Computed values

Task: estimate the r2SCAN with a full core hole result for an O atom (neighbours Ga at 1.91 Å (which has 4 O), Zn at 1.92 Å (4 O), Ga at 1.94 Å (4 O), Zn at 2.43 Å (4 O); 2.71 Å from the defect) at an O vacancy (charge +2; the missing O was bonded to 2 In and 2 Zn; nearest metals In at 2.0 Å, Zn at 2.2 Å, Zn at 2.3 Å, Ga at 3.4 Å and Ga at 3.8 Å) in low-density amorphous InGaZnO4 (5.24 g/cm³) (remark: such values missed their lab check; a learned potential made the glass; includes a lasting rearrangement of the glass).
Answer: oxygen K-edge absorption threshold shift ΔE relative to the same atom in the absence of the defect -0.03 eV and O K-edge XAS centroid shift vs. the same atom in the defect-free structure -0.11 eV